| formula | method | remark | result |
|---|---|---|---|
| a-(ZrO2)0.58(TiO2)0.42 | r2SCAN+rVV10 | a learned potential made the glass | density 4.945 g/cm³; Young's modulus 130 GPa; mean coordination of the cations 6.24; mean bond length 2.063 Å; formation energy -3.51 eV/atom |
| a-(HfO2)0.693(Al2O3)0.163(Lu2O3)0.144 | r2SCAN+rVV10 | a learned potential made the glass | density 8.165 g/cm³; Young's modulus 131 GPa; mean coordination of the cations 5.89; mean bond length 2.084 Å; formation energy -3.62 eV/atom |
| a-(ZnO)0.511(GeO2)0.319(Ga2O3)0.064(WO3)0.106 | r2SCAN+rVV10 | a learned potential made the glass | density 5.271 g/cm³; Young's modulus 74.4 GPa; mean coordination of the cations 4.43; mean bond length 1.898 Å; formation energy -1.79 eV/atom |
| a-Ge18Se82 | r2SCAN+rVV10 | a learned potential made the glass | density 4.201 g/cm³; Young's modulus 13.5 GPa; mean coordination 2.36; mean bond length 2.373 Å; formation energy -0.0747 eV/atom |